With r2SCAN, we obtain for Ba2SrPbTe4 in P2/m (on the lattice of Ba2SrCaTe4) a shear modulus (VRH average) of 20.26 GPa, a VRH Young's modulus of 51.35 GPa, an isotropic Poisson ratio (VRH) of 0.267, a polycrystalline P-wave velocity of 3.351 km/s and a polycrystalline shear wave velocity of 1.888 km/s.

Calculations on monoclinic Ti3Co2NiSi3 in Cm with SevenNet-0 (machine-learned potential) yield a shear modulus (VRH average) of 37.64 GPa, a VRH Young's modulus of 104.7 GPa, an isotropic Poisson ratio (VRH) of 0.391, a polycrystalline P-wave velocity of 6.415 km/s, a polycrystalline shear wave velocity of 2.717 km/s and an elastic-constant Debye temperature TD of 373.9 K.

With r2SCAN, we obtain for tetragonal Y4CGa2 in I4/mmm a shear modulus (VRH average) of 31.86 GPa, a VRH Young's modulus of 82.87 GPa, an elastic stiffness constant C11 of 153.9 GPa, an elastic stiffness constant C12 of 10.20 GPa, an elastic stiffness constant C13 of 46.48 GPa and an elastic stiffness constant C33 of 108.9 GPa.

With EAM (force field), we obtain for tetragonal Ta5Co4Mo in P4/mmm a shear modulus (VRH average) of 40.33 GPa, a VRH Young's modulus of 112.2 GPa, an elastic stiffness constant C11 of 182.5 GPa, an elastic stiffness constant C12 of 171.5 GPa, an elastic stiffness constant C13 of 155.0 GPa and an elastic stiffness constant C33 of 220.9 GPa.

Calculations on tetragonal SrPdTe in I4_1md with PET-OMat-S (machine-learned potential) yield a shear modulus (VRH average) of 17.77 GPa, a VRH Young's modulus of 47.68 GPa, an elastic stiffness constant C11 of 75.45 GPa, an elastic stiffness constant C12 of 24.91 GPa, an elastic stiffness constant C13 of 40.52 GPa and an elastic stiffness constant C33 of 99.79 GPa.

With MEAM (force field), we obtain for tetragonal CrNi8 in I4/mmm a shear modulus (VRH average) of 85.75 GPa, a VRH Young's modulus of 223.0 GPa, an elastic stiffness constant C11 of 327.8 GPa, an elastic stiffness constant C12 of 77.50 GPa, an elastic stiffness constant C13 of 152.8 GPa and an elastic stiffness constant C33 of 252.4 GPa.

With PET-MAD-S 1.6+D3(BJ) (machine-learned potential), we obtain for cubic Rn in Fm-3m (R-3m before relaxation) a shear modulus (VRH average) of 0.90 GPa, a VRH Young's modulus of 2.48 GPa, an elastic stiffness constant C11 of 3.80 GPa, an elastic stiffness constant C12 of 3.18 GPa, an elastic stiffness constant C44 of 1.77 GPa and a total energy with respect to the face-centered cubic phase of -0.55 meV per atom.

With MACE-MPA-0 (machine-learned potential), we obtain for orthorhombic Pt3PdNi4 in Pmm2 a shear modulus (VRH average) of 69.43 GPa, a VRH Young's modulus of 187.7 GPa, an isotropic Poisson ratio (VRH) of 0.352, a polycrystalline P-wave velocity of 4.607 km/s, a polycrystalline shear wave velocity of 2.204 km/s and an elastic-constant Debye temperature TD of 310.2 K.

Calculations on trigonal Cd3ZnSSe3 in P3m1 with Stillinger-Weber (force field) yield a shear modulus (VRH average) of 33.73 GPa, a VRH Young's modulus of 85.54 GPa, an elastic stiffness constant C11 of 109.8 GPa, an elastic stiffness constant C12 of 41.90 GPa, an elastic stiffness constant C13 of 34.65 GPa and an elastic stiffness constant C33 of 111.7 GPa.

With EAM (force field), we obtain for orthorhombic CoPtPd2 in Pmmm a shear modulus (VRH average) of 69.25 GPa, a VRH Young's modulus of 189.8 GPa, an isotropic Poisson ratio (VRH) of 0.371, a polycrystalline P-wave velocity of 4.913 km/s, a polycrystalline shear wave velocity of 2.226 km/s and an elastic-constant Debye temperature TD of 311.0 K.

With PET-OMat-S (machine-learned potential), we obtain for tetragonal Ti3Mo5 in P4/mmm (fixed Ti3Co5 cell) a shear modulus (VRH average) of 93.71 GPa, a VRH Young's modulus of 263.1 GPa, an elastic stiffness constant C11 of 613.4 GPa, an elastic stiffness constant C12 of 354.4 GPa, an elastic stiffness constant C13 of 377.2 GPa and an elastic stiffness constant C33 of 659.8 GPa.

With MACE-MPA-0 (machine-learned potential), we obtain for tetragonal Ni5Au2Sb in I4/mmm a shear modulus (VRH average) of 51.43 GPa, a VRH Young's modulus of 139.2 GPa, an elastic stiffness constant C11 of 210.3 GPa, an elastic stiffness constant C12 of 128.6 GPa, an elastic stiffness constant C13 of 139.3 GPa and an elastic stiffness constant C33 of 191.1 GPa.